Calculated properties

* orthorhombic Si2Ti (Fddd, No. 70), Ti-site Sn (Sn_Ti), a < b < c axis setting: RPBE (remark: not checked against measurements) relative formation energy of Sn (most stable site = 0) under extreme Ti-rich conditions, at which a native defect forms at no energy cost 3.93 eV, relative formation energy of Sn (most stable site = 0) under extreme Si-rich conditions, at which a native defect forms at no energy cost 0.00 eV, formation energy relative to the most stable Sn site, at the midpoint of the chemical potential range 1.41 eV
* cubic AlNi (Pm-3m, No. 221), Ni-site Sn (Sn_Ni): RPBE (remark: not checked against measurements; may not be converged with the cell's size) relative formation energy of Sn (most stable site = 0) under extreme Ni-rich conditions, at which a native defect forms at no energy cost 2.80 eV, relative formation energy of Sn (most stable site = 0) under extreme Al-rich conditions, at which a native defect forms at no energy cost 0.99 eV, formation energy relative to the most stable Sn site, at the midpoint of the chemical potential range 1.89 eV